{"compound": "Ti2V3N2H4", "space_group": "I4/mmm", "method": "PBE", "volume [Å³ per atom]": 8}
{"compound": "TaLuO4", "space_group": "I4_1/a", "method": "HSE06+D3", "calculated band gap [eV]": 6.1}
{"compound": "Y2HfPt3", "space_group": "Immm", "method": "r2SCAN", "formation energy [eV per atom]": -1.3}
{"compound": "ZrP2S6", "space_group": "R3", "method": "r2SCAN", "formation energy [eV per atom]": -0.8}